Calculated properties

Hg2CdSeTe2 (space group Cm) was studied in DFT (r2SCAN), where its volume per atom equals 33.3 Å3/atom.
Within HSE12s, BaCuAl2 (space group R-3m) (on the lattice of BaPtAl2) is found to have a theoretical band gap Eg of 0.00 eV.
Ca1 Ga1 Si1 Zn2 (space group I-4m2) was studied in SevenNet-0 (machine-learned potential), where its bulk elastic modulus equals 62 GPa.
Within WC, Zn3Se2Te (space group Imm2) is found to have a lowest zone-center optical phonon frequency (negative if imaginary) of 52.37 cm-1.
As1 Hf1 N1 (space group P4/nmm) was studied in hybrid DFT (HSE06), where its density of states N(E) averaged over approximately EF ± 0.2 eV equals 0.059 states/eV per atom.
Within r2SCAN+SOC, Au1 N1 Zr3 (space group Pm-3m) is found to have a density of states N(E) averaged over approximately EF ± 0.2 eV of 0.611 states/eV per atom.
Al1 As1 Ca1 O1 (space group P63mc) was studied in DFT (PBEsol), where its lowest zone-center optical phonon frequency (negative if imaginary) equals 75.72 cm-1, its one-third of the trace of the high-frequency dielectric tensor equals 6.675, its orientation-averaged phonon thermal conductivity at room temperature equals 7.675 W/(m K), its phonon thermal conductivity perpendicular to the c-axis at room temperature equals 8.658 W/(m K), its c-axis lattice thermal conductivity at room temperature equals 5.709 W/(m K) and its average lattice thermal conductivity of the isotopically pure crystal at room temperature equals 7.719 W/(m K).
Within DFT (PBEsol), wurtzite BeO (space group P63mc) (-1% biaxial strain in the (10-10) plane) is found to have an E_strained − E_unstrained of 2.322 meV/atom and a mean in-plane normal stress in the tension-positive convention of -5.066 GPa.
Ir2 Mn1 (space group Cmmm) (+2.4% [010] uniaxial strain) was studied in LDA (VWN), where its density of states N(E) averaged over approximately EF ± 0.2 eV equals 1.026 states/eV per atom, its spin polarisation of the electronic states near the Fermi level equals 37.65 % and its maximum local spin moment equals 2.577 μ_B.
Within DFT (r2SCAN), Li6 S2 Se1 (space group I4/mmm) is found to have a formation energy per atom of -1.49 eV per atom.
Within DFT-LDA, Mg1 Nb1 Pt2 (space group P4/mmm) is found to have a formation energy per atom of -0.79 eV per atom.
Within hybrid DFT (HSE06), As2 Bi1 Y3 (space group P-3m1) ((0001) biaxial strain, ε∥ = +1.6%, ε⊥ = 0) is found to have a theoretical band gap Eg of 0.00 eV.